According to HSE06 ΔSCF, an O atom (bonded to 2 Si at 1.60 to 1.61 Å with an angle of 150°; 2.4 Å from the defect's centre; 6.4 Å into the amorphous SiO2 from the other interface) at an O vacancy (charge 0; 5.9 Å into the amorphous SiO2 from the interface) in a stack of amorphous SiO2 capped with amorphous Al2O3 (remark: atoms' shifts narrowly missed their lab check; one small model of the interface) has an O 1s chemical shift relative to the same atom in the absence of the defect of -0.28 eV.
At the r²SCAN+rVV10 level, a vacuum-separated ZrO2 (101) slab containing 5 cation planes and constructed from the tetragonal structure (space group P42/nmc) (top and bottom surfaces each with 4 O swapped for as many NH per 45 Å², Miller indices of the 3.6 × 3.6 × 5.2 Å cell) (remark: not checked against measurements; sensitive to the arrangement of H; the k-mesh can miss a band edge) shows a bulk-referenced EA on the higher-vacuum-level side of the slab of 1.40 eV and a bulk-referenced electron affinity (lower-vacuum-level side) of 1.34 eV.
According to RPBE on r²SCAN geometries, Hf on W's site in amorphous W64B20N16 (mean over sites) (remark: not checked against measurements; a learned potential made the glass; some hops end in hardly any well; some hops differ from the host atom's; only 2 sites gave a value; sites were chosen for an easy hop of the host's atom) has an activation energy of the vacancy hop relative to that of W itself (difference in barriers minus vacancy binding) of -0.87 eV.
At the r²SCAN level, N_O-H complex near the a-HfO2/a-InGaZn4O7 interface (2.7 Å into the a-InGaZn4O7 from interface 1) (remark: one site in one model; includes a wider rearrangement of the stack; an unsure charge correction; its depth differs with its charge; the passivant doesn't stay bonded at the defect; not checked against measurements) shows an energy required to remove the H atom to a free neutral atom at fixed defect charge +5 of 3.76 eV, an energy required to remove the H atom to a free neutral atom at fixed defect charge +4 of 3.33 eV and an energy required to remove the H atom to a free neutral atom at fixed defect charge +3 of 2.41 eV.
At the RPBE//r²SCAN+rVV10 level, the reaction Ba* + F* + Si(CH3)3(OCH3)(g) → Ba(OCH3)* + SiF(CH3)3(g) at a top Ba atom (originally bonded to 7 F) on (111) surface of BaF2 (simulation cell with a 1.48 nm² cross-section parallel to the surface) (remark: not checked against measurements) shows a ΔE_uptake of the ligand of 0.41 eV.
At the rev-vdW-DF2 level, an ordered monolayer of the amine C4H11N (R-NH2 → RNH2*, R = butyl) on clean Pt(111) (grafting density 3.75 molecules/nm², 1 per simulation cell) (remark: this kind of calculation missed its lab check; such changes were mostly too negative) shows an overlayer-induced change in work function ΔW of -3.16 eV.
At the r²SCAN level, an O atom (bonded to 3 Ga; 2.18 Å from the defect) at an O vacancy holding two H (charge +2; as one H on metal and a hydroxyl; the missing O was bonded to 3 Ga; nearest metals Ga at 1.8 Å, Ga at 2.3 Å, Ga at 2.7 Å, Ga at 3.0 Å and Ga at 3.0 Å) in amorphous indium-gallium oxide (1:2 In:Ga) (remark: such values missed their lab check; a learned potential made the glass) shows a C_Q(¹⁷O) of 4.27 MHz and a quadrupole asymmetry parameter η of 0.29.
At the RPBE//r²SCAN+rVV10 level, a rearranged, otherwise bare β-Si3N4(0001) slab with Cl adatoms at an areal density of 12.0 nm⁻² (simulation cell with a 1.50 nm² cross-section parallel to the surface) (remark: a rebuilt layer, which a real surface needn't reach) shows a vacuum level shift relative to the unmodified surface, referenced to the electrostatic potential deep in the slab of 0.53 eV.
According to G0W0@ωB97X-D3(BJ)//ωB97X-D3(BJ), gaseous AlH(iPr) (name: hydrido(isopropyl)aluminium) (remark: not checked against measurements) has a vertical ionization energy from occupied level 1 (counted from the HOMO, degenerate levels as one) of 7.5 eV, a vertical ionization energy from occupied level 2 (counted from the HOMO, degenerate levels as one) of 9.5 eV, a vertical ionization energy from occupied level 3 (counted from the HOMO, degenerate levels as one) of 10.0 eV, a vertical ionization energy from occupied level 4 (counted from the HOMO, degenerate levels as one) of 12.2 eV, a vertical ionization energy from occupied level 5 (counted from the HOMO, degenerate levels as one) of 12.2 eV and a vertical ionization energy from occupied level 6 (counted from the HOMO, degenerate levels as one) of 12.4 eV.
According to harmonic transition-state theory on optB88-vdW//rev-vdW-DF2, the reaction MoO2I2* → MoO2I* + I* on Mo(321) precovered with 5.4 Al per nm² (1.11 nm² cell) (remark: the same calculation in rev-vdW-DF2 missed its lab check on clean surfaces' barriers; it may split as it lands; may be too fast, as any rise to the separated fragments isn't counted) has a base-10 logarithm of the forward reaction rate constant in s⁻¹ at 200 °C of 9.7, a base-10 logarithm of the forward reaction rate constant in s⁻¹ at 300 °C of 10.3 and a base-10 logarithm of the forward reaction rate constant in s⁻¹ at 400 °C of 10.6.
According to harmonic transition-state theory on r²SCAN+rVV10//rev-vdW-DF2, the cyclo[CH2CH2CH2CH2CH2CH]* → cyclo[CH2CH2CH2CH2CHCH]* + H* step on tetragonal MoSi2(110) (Mo/Si termination) (remark: the same calculation in rev-vdW-DF2 missed its lab check on barriers; the barrier may be too low, as DFT didn't follow the whole path) has a base-10 logarithm of the forward reaction rate constant in s⁻¹ at 200 °C of 6.4, a base-10 logarithm of the forward reaction rate constant in s⁻¹ at 300 °C of 7.7, a base-10 logarithm of the forward reaction rate constant in s⁻¹ at 400 °C of 8.5 and a common logarithm of the rate constant of the back reaction in s⁻¹ per site, at 300 °C and unit coverages of 4.2.
At the r²SCAN level, an In atom (bonded to 5 O; to 6 O without the defect; 2.58 Å from the defect) at an O vacancy (charge +2; the missing O was bonded to 4 In; nearest metals In at 2.3 Å, In at 2.5 Å, In at 2.6 Å, Zn at 3.2 Å and In at 3.4 Å) in In-Ga-Zn oxide (amorphous, 4:2:3 metal atomic ratio) (remark: not checked against measurements; a learned potential made the glass; without the cell's charged background, about 0.2 eV higher per unit of positive charge; with the core hole its sign may differ) shows a ΔE_B(In 1s, initial state) with respect to the pristine-film In average of -0.35 eV and an In 1s BE shift (initial state only, same atom, defective minus pristine) of 0.29 eV.
At the harmonic transition-state theory on RPBE//rev-vdW-DF2 level, the reaction Si3H8* → SiH3SiHSiH3* + H* on Si-terminated PtSi(011) (axes b < a < c) precovered with 4.4 PF3 per nm² (1.58 nm² of surface per periodic cell) (remark: the layer has a lower arrangement that the search missed; the search may have missed a lower arrangement of the layer; may be too fast, as any rise to the separated fragments isn't counted; the reactant is unbound in this method, so this means little) shows a base-10 logarithm of the forward reaction rate constant in s⁻¹ at 200 °C of 2.5, a base-10 logarithm of the forward reaction rate constant in s⁻¹ at 300 °C of 4.0 and a base-10 logarithm of the forward reaction rate constant in s⁻¹ at 400 °C of 5.0.
According to r²SCAN, amorphous ZrB2 with one added Pt atom (initial guess: largest voids, structure relaxed, mean across sites) (remark: this method missed its lab check; a learned potential made the glass; single hops understate the barrier to diffusion) has a single-hop diffusion barrier, easiest hop of 2.19 eV and a dissolution energy at the saddle point of the lowest-barrier hop, relative to bulk Pt of 1.31 eV.
According to HSE, vanadium replacing titanium in anatase TiO2 (I41/amd) (total magnetic moment 0 μB for q = +1 and 1 μB for q = 0) (remark: the carrier changes its orbital on the way; from an extrapolated curve; such barriers missed their lab check, and real ones can be far lower) has a ΔE_b for electron capture, q = +1 (classical, from potential energy curves along the configuration coordinate) of 0.05 eV.
According to r²SCAN molecular dynamics, the recoil ejection of Br from the surface of pristine Si(100) in the p(2×2) buckled-dimer reconstruction after an uptake of 3.4 Br atoms nm⁻² (outermost Br atom with 1 Br-Si bond to the surface, recoil along the outward surface normal, 1.18 nm² cell, 0 K) (remark: this method missed its lab check on differences between elements' cohesive energies) has a threshold recoil energy of 4.74 eV and a threshold recoil energy / frozen-atom removal energy of 1.31.
At the HSE level, a C_O center in polar orthorhombic HfO2 (Pca21) (O site surrounded by 4 Hf atoms averaging 2.18 Å away, m_tot(q = +6) = 0 μB, m_tot(q = +5) = 1 μB, q = +6 not in its ground-state configuration) (remark: it has rearranged away from the named sites; one charge is never the lowest (negative U); an unsure charge correction; a lower structure may be missing) shows a ΔQ (+6/+5) of 3.13 amu^½ Å and a largest atomic displacement between the +6 and +5 charge states of 0.28 angstrom.
According to transition-state theory on RPBE, a single In adatom at an A step (with a square microfacet) of Ni(111) (remark: the same calculation in r2SCAN+rVV10 missed its lab check on barriers) has a jump rate per path parallel to the step at its foot, 25 °C of 4.9e+09 s⁻¹, a jump rate per path parallel to the step at its foot, 100 °C of 1.6e+10 s⁻¹ and a jump rate per path parallel to the step at its foot, 250 °C of 6.2e+10 s⁻¹.
According to rev-vdW-DF2//r²SCAN+rVV10, the ligand transfer F* + MoO2Cl2 → Cl* + MoO2FCl, which hands Cl to a top La atom (originally bonded to 9 F) on (0001) surface of LaF3 (simulation cell with a 1.33 nm² cross-section parallel to the surface) (remark: not checked against measurements) has an energy of the most strongly bound state found relative to the separated reactants of -1.18 eV.
According to r²SCAN on r²SCAN+rVV10 geometries, a C atom (bonded to H and 2 C) of intact adsorbed hexafluoroacetylacetone (enol) on fluorinated hexagonal (wurtzite) ZnO(10-10) with a surface F density of 11.9 nm⁻² (surface coverage 0.75 nm⁻²) (remark: the surface is metastable, as it has a lower form; at best metastable, as a reacted form is lower; a bond of the surface opens) has an initial-state Bader charge of C (no core hole) of 0.21 e.
At the HSE level, Al on C's site next to S on C's site in C (Fd-3m) (in its lowest form at each charge) shows a formation energy relative to the unstrained crystal at -1.5% hydrostatic volume strain, charge +1, Fermi energy at the valence band edge of 731 meV, a formation energy relative to the unstrained crystal at +1.5% hydrostatic volume strain, charge +1, Fermi energy at the valence band edge of -718 meV, an E_f(ε) − E_f(0) for charge state q = +1 with E_F at the VBM, biaxial strain ε = -2% in the (001) plane, most favorable orientation of 1853 meV, an E_f(ε) − E_f(0) for charge state q = +1 with E_F at the VBM, biaxial strain ε = +2% in the (001) plane, most favorable orientation of -1438 meV, a formation enthalpy change of the defect in charge state +1 with uniaxial loading along [110] to -1% strain, preferred orientation, Fermi energy at the valence-band edge of 399 meV and a formation enthalpy change of the defect in charge state +1 with uniaxial loading along [110] to +1% strain, preferred orientation, Fermi energy at the valence-band edge of -429 meV.
At the rev-vdW-DF2 level, the reaction Ir(EtCp)(chd)* → Ir(EtCp)* + chd* on Ir(111) precovered with 5.6 NH per nm² (1.61 nm² cell, chd: 1,3-cyclohexadiene) (remark: this method missed its lab check on clean surfaces' barriers; the layer rearranges into a lower form than its reference; the surface itself rearranges; counts from the reactant's rearranged layer; the top may be too high, as its layer is in a higher form than the reactant's; the search may have missed a lower arrangement of the layer; DFT didn't follow the whole path) shows an E_a from the adsorbed reactant of 2.29 eV.
According to r²SCAN, an O atom (bonded to 1 In and 3 Zn; 2.96 Å from the defect) at an O vacancy holding one H (charge -1; as H on metal; the missing O was bonded to 2 In and 2 Zn; nearest metals Zn at 1.8 Å, Zn at 2.0 Å, In at 2.3 Å, In at 2.7 Å and Zn at 3.4 Å) in amorphous indium-zinc oxide (1:5 In:Zn) (remark: such values missed their lab check; a learned potential made the glass; it may ionize in a larger cell; metals trap two of the electrons, and in HSE06 such forms are almost never as stable as charge +1) has a C_Q(¹⁷O) of -3.11 MHz and a quadrupole asymmetry parameter η of 0.69.
According to HSE, a Nb_Ga center in GaSb (atoms exchanged with reservoirs of the pure elements) (remark: an unsure finite-size correction; a hybrid suits this metal reservoir poorly; not checked against measurements) has a formation energy with the Fermi level at midgap of 2.14 eV, a q minimizing the formation energy E_f(q) at E_F = E_g/2 above the VBM of 0.00 e and a ΔE_f(q = 0) with the Fermi energy at the VBM of 2.14 eV.